rev-vdW-DF2 predicts that Co(acac)3 adsorbed on Si-terminated CoSi2(111) precovered with 4.0 I per nm² (1.49 nm² cell, acac: acetylacetonate) has a longest carbon-carbon bond length in the adsorbate of 1.51 angstrom, a maximum Co–O bond distance in the adsorbate of 1.89 angstrom and a C-O bond length of the adsorbed species of 1.28 angstrom.

rev-vdW-DF2 gives Co(iPr-dad)2 adsorbed on Co/Si-terminated CoSi(100) precovered with 3.8 I per nm² (1.56 nm² cell, iPr-dad: 1,4-diisopropyl-1,4-diazabutadiene) (remark: the search may have missed a lower arrangement of the layer) a longest carbon-carbon bond length in the adsorbate of 1.53 angstrom, a maximum Co–N bond distance in the adsorbate of 1.91 angstrom and a maximum C–N bond distance in the adsorbate of 1.48 angstrom.

rev-vdW-DF2 gives ruthenium acetylacetonate Ru(acac)3 on ruthenium (0001) precovered with zinc at 15.7 atoms/nm² (1.59 nm² cell, acac: acetylacetonate) a longest carbon-carbon bond length in the adsorbate of 1.51 angstrom, a maximum Ru–O bond distance in the adsorbate of 2.02 angstrom and a maximum C–O bond distance in the adsorbate of 1.29 angstrom.